Simulation summary

DFT-r2SCAN gives AcBiOS2 (space group C2/m) an effective hole mass m_h* along the direction of largest mass of 32.59 m0, a separation ΔE between the top valence band and the next lower band at the hole band edge of 0.02 eV, a minimum interband spacing to the next-higher band over near-edge electron states of 0.06 eV, a closest approach in energy of the top valence band to the next lower band around the VBM of 0.01 eV and an electron effective mass averaged in the layer plane from r2SCAN of 0.29 m0.
DFT-r2SCAN predicts that monoclinic AgNO₃·H₂O (space group C2, monoclinic) (remark: or more) has an effective hole mass m_h* along the direction of largest mass of 50 m0.
DFT-r2SCAN gives 2H-MoTe2 (space group P63/mmc) an effective hole mass m_h* along the direction of largest mass of 2.00 m0, a separation ΔE between the top valence band and the next lower band at the hole band edge of 0.42 eV, a minimum interband spacing to the next-higher band over near-edge electron states of 0.47 eV, a closest approach in energy of the top valence band to the next lower band around the VBM of 0.01 eV and an average in-plane hole effective mass (r2SCAN) of 1.10 m0.
DFT-r2SCAN predicts that orthorhombic lithium magnesium cadmium antimonide (Li₃MgCd₂Sb₃) (space group Imm2, orthorhombic) has an effective hole mass m_h* along the direction of largest mass of 0.45 m0, a density of states effective mass of holes m_dh of 0.92 m0, a separation ΔE between the top valence band and the next lower band at the hole band edge of 0.02 eV and a closest approach in energy of the top valence band to the next lower band around the VBM of 0.00 eV.
DFT-r2SCAN predicts that rhombohedral NaGeP (space group R3m, rhombohedral) has an effective hole mass m_h* along the direction of largest mass of 2.70 m0, a separation ΔE between the top valence band and the next lower band at the hole band edge of 1.70 eV and a hole Fermi surface complexity factor of 21.1.
r2SCAN+rVV10 gives KAu3S2 (space group P-3m1) an effective hole mass m_h* along the direction of largest mass of 1.02 m0, a separation ΔE between the top valence band and the next lower band at the hole band edge of 0.00 eV, a minimum interband spacing to the next-higher band over near-edge electron states of 1.05 eV and a closest approach in energy of the top valence band to the next lower band around the VBM of 0.00 eV.
DFT-r2SCAN gives tetragonal CuBO₂ (space group I-42d, tetragonal) (remark: or more) an effective hole mass m_h* along the direction of largest mass of 50 m0.
r2SCAN+rVV10 predicts that orthorhombic In₃P₂SBr (space group Pmn2₁, orthorhombic) (remark: or more) has an effective hole mass m_h* along the direction of largest mass of 50 m0.
r2SCAN+rVV10 gives vacancy-ordered double perovskite HfRb₂Br₆ (space group Fm-3m, cubic) an effective hole mass m_h* along the direction of largest mass of 1.48 m0, a separation ΔE between the top valence band and the next lower band at the hole band edge of 0.00 eV, a minimum interband spacing to the next-higher band over near-edge electron states of 0.00 eV, a closest approach in energy of the top valence band to the next lower band around the VBM of 0.00 eV, an average effective mass of the heavier carrier of 1.64 m0 and an average effective mass m* of the heavier charge carrier relative to that of the lighter one of 1.11.
r2SCAN+rVV10 gives In3I2Cl (space group Cmcm) an effective hole mass m_h* along the direction of largest mass of 0.72 m0, a separation ΔE between the top valence band and the next lower band at the hole band edge of 0.86 eV, a minimum interband spacing to the next-higher band over near-edge electron states of 0.70 eV, a closest approach in energy of the top valence band to the next lower band around the VBM of 0.77 eV and an average effective mass of the heavier carrier of 0.33 m0.
DFT-r2SCAN gives orthorhombic SrSnO3 (space group Pnma) an effective hole mass m_h* along the direction of largest mass of 2.34 m0, a separation ΔE between the top valence band and the next lower band at the hole band edge of 0.00 eV, a minimum interband spacing to the next-higher band over near-edge electron states of 2.88 eV, a closest approach in energy of the top valence band to the next lower band around the VBM of 0.00 eV, an absolute CBM offset between spin channels of 0.00 eV and a splitting between the spin-up and spin-down valence band maxima of 0.00 eV.
r2SCAN+rVV10 gives BaMgSnSe4 (space group I-4) an effective hole mass m_h* along the direction of largest mass of 1.85 m0, a separation ΔE between the top valence band and the next lower band at the hole band edge of 0.41 eV, a minimum interband spacing to the next-higher band over near-edge electron states of 1.80 eV, a closest approach in energy of the top valence band to the next lower band around the VBM of 0.32 eV, an average effective mass of the heavier carrier of 1.06 m0 and an average effective mass m* of the heavier charge carrier relative to that of the lighter one of 1.84.
DFT-r2SCAN predicts that KMnP (space group P4/nmm) (remark: or more) has an effective hole mass m_h* along the direction of largest mass of 50 m0.
DFT-r2SCAN gives SrCaSn (space group Pnma) an effective hole mass m_h* along the direction of largest mass of 2.22 m0, a density of states effective mass of holes m_dh of 1.08 m0, a separation ΔE between the top valence band and the next lower band at the hole band edge of 0.36 eV, a closest approach in energy of the top valence band to the next lower band around the VBM of 0.14 eV, an electron–hole directional contrast of 49.6 and an average effective mass of the heavier carrier of 0.57 m0.
r2SCAN+rVV10 gives rhombohedral lutetium chromium selenide (LuCrSe₃) (space group R3c, rhombohedral) an effective hole mass m_h* along the direction of largest mass of 0.68 m0, a separation ΔE between the top valence band and the next lower band at the hole band edge of 0.28 eV, a minimum interband spacing to the next-higher band over near-edge electron states of 0.36 eV and a closest approach in energy of the top valence band to the next lower band around the VBM of 0.19 eV.
r2SCAN+rVV10 predicts that orthorhombic Cu₃TeI (space group Pmm2, orthorhombic) has an effective hole mass m_h* along the direction of largest mass of 5.91 m0, a separation ΔE between the top valence band and the next lower band at the hole band edge of 0.09 eV, a minimum interband spacing to the next-higher band over near-edge electron states of 2.01 eV, a closest approach in energy of the top valence band to the next lower band around the VBM of 0.07 eV and an average effective mass of the heavier carrier of 0.55 m0.
r2SCAN+rVV10 predicts that orthorhombic thallous iodide has an effective hole mass m_h* along the direction of largest mass of 1.98 m0, a separation ΔE between the top valence band and the next lower band at the hole band edge of 0.31 eV, a minimum interband spacing to the next-higher band over near-edge electron states of 0.31 eV and a closest approach in energy of the top valence band to the next lower band around the VBM of 0.00 eV.
DFT-r2SCAN predicts that orthorhombic potassium phosphide (K₂P₃) (space group Fmmm, orthorhombic) has an effective hole mass m_h* along the direction of largest mass of 2.547 m0, a separation ΔE between the top valence band and the next lower band at the hole band edge of 0.94 eV and an n-type N_v*K* of 1.4.
r2SCAN+rVV10 gives 6H-silicon carbide (space group P6₃mc, hexagonal) an effective hole mass m_h* along the direction of largest mass of 1.28 m0, a separation ΔE between the top valence band and the next lower band at the hole band edge of 0.00 eV, a minimum interband spacing to the next-higher band over near-edge electron states of 0.00 eV, a closest approach in energy of the top valence band to the next lower band around the VBM of 0.00 eV and an n-type N_v*K* of 7.2. Experimentally, it has a hole mass of 1 m_e (6H).
r2SCAN+rVV10 gives thallium indium disulfide-II (space group R-3m, rhombohedral) an effective hole mass m_h* along the direction of largest mass of 1.97 m0, a separation ΔE between the top valence band and the next lower band at the hole band edge of 1.20 eV, a minimum interband spacing to the next-higher band over near-edge electron states of 1.40 eV, a closest approach in energy of the top valence band to the next lower band around the VBM of 0.98 eV and a limited electron DOS mass of 0.58 m0.
DFT-PBE gives BaAu2GeSe4 (space group I222) an effective hole mass m_h* along the direction of largest mass of 2.26 m0, a density of states effective mass of holes m_dh of 0.80 m0, a separation ΔE between the top valence band and the next lower band at the hole band edge of 0.90 eV and a closest approach in energy of the top valence band to the next lower band around the VBM of 0.80 eV.
DFT-r2SCAN gives rhombohedral copper chromium disulfide (CuCrS₂) (space group R3m, rhombohedral) an effective hole mass m_h* along the direction of largest mass of 1.54 m0, a separation ΔE between the top valence band and the next lower band at the hole band edge of 0.00 eV, a minimum interband spacing to the next-higher band over near-edge electron states of 0.50 eV and a closest approach in energy of the top valence band to the next lower band around the VBM of 0.00 eV.
DFT-r2SCAN predicts that tetragonal sodium manganese antimonide (NaMnSb) (space group P4/nmm, tetragonal) has an effective hole mass m_h* along the direction of largest mass of 4.89 m0, a separation ΔE between the top valence band and the next lower band at the hole band edge of 0.00 eV, a minimum interband spacing to the next-higher band over near-edge electron states of 0.00 eV and a closest approach in energy of the top valence band to the next lower band around the VBM of 0.00 eV.
r2SCAN+rVV10 predicts that ZrCoBi (space group F-43m) has an effective hole mass m_h* along the direction of largest mass of 1.26 m0, a separation ΔE between the top valence band and the next lower band at the hole band edge of 0.00 eV, a minimum interband spacing to the next-higher band over near-edge electron states of 0.95 eV and a closest approach in energy of the top valence band to the next lower band around the VBM of 0.00 eV.
r2SCAN+rVV10 gives tetragonal MgAg₂GeTe₄ (space group I-4, tetragonal) an effective hole mass m_h* along the direction of largest mass of 0.64 m0, a separation ΔE between the top valence band and the next lower band at the hole band edge of 0.12 eV, a minimum interband spacing to the next-higher band over near-edge electron states of 1.29 eV, a closest approach in energy of the top valence band to the next lower band around the VBM of 0.06 eV and a highest conduction- or valence-band effective mass m* in any direction of 0.64 m0.
DFT-r2SCAN predicts that Be2Ga2O5 (space group C2221) has an effective hole mass m_h* along the direction of largest mass of 33.58 m0, a separation ΔE between the top valence band and the next lower band at the hole band edge of 0.45 eV, a minimum interband spacing to the next-higher band over near-edge electron states of 2.72 eV, a closest approach in energy of the top valence band to the next lower band around the VBM of 0.30 eV, an absolute CBM offset between spin channels of 0.00 eV and a splitting between the spin-up and spin-down valence band maxima of 0.00 eV.
DFT-r2SCAN predicts that trigonal AlSiTe₃ (space group P-31m, trigonal) has an effective hole mass m_h* along the direction of largest mass of 1.34 m0, a separation ΔE between the top valence band and the next lower band at the hole band edge of 0.14 eV, a minimum interband spacing to the next-higher band over near-edge electron states of 0.00 eV, a closest approach in energy of the top valence band to the next lower band around the VBM of 0.00 eV and an electron effective mass averaged in the layer plane from r2SCAN of 0.40 m0.
r2SCAN+rVV10 gives α-tin(II) sulfide (space group Pnma, orthorhombic) an effective hole mass m_h* along the direction of largest mass of 3.65 m0, a separation ΔE between the top valence band and the next lower band at the hole band edge of 0.21 eV, a minimum interband spacing to the next-higher band over near-edge electron states of 0.72 eV, a closest approach in energy of the top valence band to the next lower band around the VBM of 0.00 eV and a mean in-plane effective mass of holes m_h* of 0.33 m0. In the lab, it shows a hole mass of 0.95 m_e (orthorhombic, density-of-states).
DFT-r2SCAN gives double perovskite Ba2YSbO6 (space group Fm-3m) an effective hole mass m_h* along the direction of largest mass of 2.19 m0, a separation ΔE between the top valence band and the next lower band at the hole band edge of 0.00 eV, a minimum interband spacing to the next-higher band over near-edge electron states of 0.48 eV and a closest approach in energy of the top valence band to the next lower band around the VBM of 0.00 eV.
DFT-r2SCAN gives monoclinic strontium lead tungsten oxide (Sr₂PbWO₆) (space group P2₁/c, monoclinic) an effective hole mass m_h* along the direction of largest mass of 0.82 m0, a separation ΔE between the top valence band and the next lower band at the hole band edge of 0.00 eV, a minimum interband spacing to the next-higher band over near-edge electron states of 0.24 eV, a closest approach in energy of the top valence band to the next lower band around the VBM of 0.00 eV, an absolute CBM offset between spin channels of 0.00 eV and a splitting between the spin-up and spin-down valence band maxima of 0.00 eV.
DFT-r2SCAN predicts that CuSbSe2 (space group P3m1) has an effective hole mass m_h* along the direction of largest mass of 0.77 m0, a density of states effective mass of holes m_dh of 3.96 m0, a separation ΔE between the top valence band and the next lower band at the hole band edge of 0.27 eV, a closest approach in energy of the top valence band to the next lower band around the VBM of 0.10 eV and a highest conduction- or valence-band effective mass m* in any direction of 1.56 m0.
DFT-r2SCAN gives orthorhombic Sn₂SeS (space group Pmc2₁, orthorhombic) an effective hole mass m_h* along the direction of largest mass of 1.32 m0, a separation ΔE between the top valence band and the next lower band at the hole band edge of 0.55 eV, a minimum interband spacing to the next-higher band over near-edge electron states of 0.60 eV, a closest approach in energy of the top valence band to the next lower band around the VBM of 0.21 eV and an electron effective mass averaged in the layer plane from r2SCAN of 0.18 m0.